Computed values

Task: estimate the r2SCAN+rVV10 result for an M-phase (P21/c) Hf₀.₅Zr₀.₅O₂ (1̄01) film with 8 layers of metal ions and vacuum on both sides (Hf and Zr ordered on alternating planes, unpassivated) (remark: not checked against measurements).
Answer: surface stress f along the 5.21 Å cell axis (f > 0 for tension) -3.57 N/m, surface stress ⊥ 5.21 Å cell edge (+ tensile, − compressive) 1.73 N/m and shear surface stress abs(f_12) (axis 1 along the 5.21 Å lattice vector) 0.02 N/m